Simulation summary

rhombohedral MnFe3Si4 [#146] by DFT (r2SCAN) => shear elastic modulus 115 GPa, elastic modulus (E) 292 GPa, ν 0.27, calculated density 6.25 g/cm3, bulk modulus (K) 210 GPa, universal anisotropy index (5G_V/G_R + K_V/K_R − 6) 0.03
tetragonal Ba3CaS4 [#123] by r2SCAN+rVV10 => shear elastic modulus 28.3 GPa, elastic modulus (E) 71.1 GPa, ν 0.26, calculated density 3.95 g/cm3, bulk modulus (K) 48.7 GPa, universal anisotropy index (5G_V/G_R + K_V/K_R − 6) 0.88
hexagonal ScFe6Si6 [#191] by DFT (r2SCAN) => shear elastic modulus 112 GPa, elastic modulus (E) 273 GPa, ν 0.21, calculated density 5.60 g/cm3, bulk modulus (K) 158 GPa, universal anisotropy index (5G_V/G_R + K_V/K_R − 6) 0.22
tetragonal Sc4RhIn3 [#123] by DFT (r2SCAN) => shear elastic modulus 40.2 GPa, elastic modulus (E) 104 GPa, ν 0.29, calculated density 6.22 g/cm3, bulk modulus (K) 82.1 GPa, universal anisotropy index (5G_V/G_R + K_V/K_R − 6) 0.91
alarsite (AlAsO4) by DFT (r2SCAN) => shear elastic modulus 27.1 GPa, elastic modulus (E) 64.5 GPa, ν 0.19, calculated density 3.34 g/cm3, bulk modulus (K) 33.8 GPa, universal anisotropy index (5G_V/G_R + K_V/K_R − 6) 0.63 [lab value: density = 3.25 g/cm³ (trigonal, 298 K), bulk modulus = 36 GPa (trigonal)]
tetragonal MgPt2Ga [#139] by DFT (r2SCAN) => shear elastic modulus 65.8 GPa, elastic modulus (E) 175 GPa, ν 0.33, calculated density 13.5 g/cm3, bulk modulus (K) 171 GPa, universal anisotropy index (5G_V/G_R + K_V/K_R − 6) 1.4
trigonal Mg2Al2Se5 [#164] by r2SCAN+rVV10 => shear elastic modulus 22.4 GPa, elastic modulus (E) 56.7 GPa, ν 0.27, calculated density 3.97 g/cm3, bulk modulus (K) 37.5 GPa, universal anisotropy index (5G_V/G_R + K_V/K_R − 6) 1.3
orthorhombic MgNiGa2 [#63] by DFT (r2SCAN) => shear elastic modulus 44.2 GPa, elastic modulus (E) 115 GPa, ν 0.30, calculated density 6.06 g/cm3, bulk modulus (K) 94.8 GPa, universal anisotropy index (5G_V/G_R + K_V/K_R − 6) 0.50
orthorhombic MgInGaS4 [#74] by DFT (r2SCAN) => shear elastic modulus 38.2 GPa, elastic modulus (E) 99.0 GPa, ν 0.29, calculated density 3.89 g/cm3, bulk modulus (K) 80.4 GPa, universal anisotropy index (5G_V/G_R + K_V/K_R − 6) 0.58
tetragonal Ca5Sn3H [#140] by DFT (r2SCAN) => shear elastic modulus 25.7 GPa, elastic modulus (E) 63.5 GPa, ν 0.23, calculated density 3.72 g/cm3, bulk modulus (K) 39.3 GPa, universal anisotropy index (5G_V/G_R + K_V/K_R − 6) 0.35
hexagonal URuSn [#189] by DFT (r2SCAN) => shear elastic modulus 47.4 GPa, elastic modulus (E) 127 GPa, ν 0.34, calculated density 12.2 g/cm3, bulk modulus (K) 134 GPa, universal anisotropy index (5G_V/G_R + K_V/K_R − 6) 0.19
CaZnIn [Pnma] by DFT (r2SCAN) => shear elastic modulus 33.2 GPa, elastic modulus (E) 81.4 GPa, ν 0.22, calculated density 5.16 g/cm3, bulk modulus (K) 48.5 GPa, universal anisotropy index (5G_V/G_R + K_V/K_R − 6) 0.25
rhombohedral Hf4C2Bi [#166] by DFT (r2SCAN) => shear elastic modulus 59.2 GPa, elastic modulus (E) 155 GPa, ν 0.31, calculated density 12.9 g/cm3, bulk modulus (K) 137 GPa, universal anisotropy index (5G_V/G_R + K_V/K_R − 6) 1.4
cubic Sr2MgWO6 [#225] by DFT (r2SCAN) => shear elastic modulus 93.5 GPa, elastic modulus (E) 231 GPa, ν 0.24, calculated density 6.43 g/cm3, bulk modulus (K) 146 GPa, universal anisotropy index (5G_V/G_R + K_V/K_R − 6) 0.01
tetragonal Sr2IrN2 [#139] by DFT (r2SCAN) => shear elastic modulus 43.2 GPa, elastic modulus (E) 109 GPa, ν 0.26, calculated density 6.88 g/cm3, bulk modulus (K) 74.8 GPa, universal anisotropy index (5G_V/G_R + K_V/K_R − 6) 0.51
AuCu3-type YbTl3 by DFT (r2SCAN) => shear elastic modulus 15.9 GPa, elastic modulus (E) 42.1 GPa, ν 0.33, calculated density 12.1 g/cm3, bulk modulus (K) 40.5 GPa, universal anisotropy index (5G_V/G_R + K_V/K_R − 6) 0.55